DFT results

HSE06+D3 run on Ag₂CdSiTe₄ (I4̄) finished: net spin moment = 0.0 μB per atom
r²SCAN run on Hf₂Ti₃C₄(001) (C2/m) finished: surface formation energy = 2.2 J/m2
r²SCAN run on CdZn₄S₅(101̄0) (P3m1) finished: surface formation energy = 0.5 J/m2
LDA run on Sc₃Ag₄Al₄(114) (Immm) finished: surface formation energy = 1.4 J/m2
r²SCAN+U run on Li₅Fe₃Ti₂O₁₀ (P1) finished: net spin moment = 0.0 μB per atom
r²SCAN run on Pt9Zn2Sb (P4/mmm), interstitial Cl (remark: with the framework broken) finished: binding energy of a single interstitial Cl atom = -4.03 eV
r²SCAN+rVV10, without spin-orbit coupling, at 300 K run on In2TeS5 (P1) finished: conduction-band density of states effective mass = 1.55 m₀, DOS effective mass m_d* for holes = 7.18 m₀
G₀W₀@HSE06 run on cubic titanium(IV) sulfide, start: HSE06 finished: min. E_g^dir (G0W0, HSE06 start) = 0.41 eV, E_g^dir − E_g (HSE06+G0W0) = 0.00 eV